Simulation summary

compound	symmetry	case	theory	work function Φ [eV]
orthorhombic MgNiIn	Fddd, no. 70	(101) slab, no spin	r2SCAN	4.08